DFT results

monoclinic HfPt2O6 (C2/m); HSE06 hybrid DFT; theoretical band gap E_g 3.26 eV
orthorhombic RhH3 (Immm); r2SCAN+rVV10; theoretical band gap E_g 0.00 eV
cubic In4Pd4Ti3ZrLi4 (P-43m), temperature: 300, mass of: Zr, mass: 47.9; Boltzmann equation in PET-MAD, on a structure that the potential relaxed and DFT didn't, with Zr's mass set to 47.9; direction-averaged lattice thermal conductivity κ_lat at 300 K from the phonon BTE with a machine learning potential and one element's atomic mass altered 3.43 W/(m K); phonon thermal conductivity κ_ph in the best heat-conducting direction at 300 K with the mass of one atomic species altered (Boltzmann transport, machine learning interatomic potential) 3.43 W/(m K); phonon thermal conductivity κ_ph in the lowest-κ direction at 300 K, from the Boltzmann equation with an ML potential and a modified mass for one element 3.43 W/(m K); κ_L,max/κ_L,min at 300 K with the mass of one element altered (MLIP, BTE) 1.00; average isotopically pure lattice thermal conductivity at 300 K (BTE, machine-learning potential, atomic mass of one element changed) 3.47 W/(m K); mean relative phonon linewidth at 300 K (BTE, machine-learning potential, one element's mass changed) 1.55 %
BiInSnGeTe6 (P-3), temperature: 900, bands: hse06, carriers: electrons, doping: 19; strained cells' levels (r2SCAN, without spin-orbit coupling); CBM deformation potential E_def 1.2 eV